6H-SiC (space group P63mc) (started as P63mc (form 2)) was studied in LDA (remark: doubtful: it includes the strain energy of another functional's geometry), where its relative total energy (P3m1 phase taken as zero) equals -0.11 meV per atom.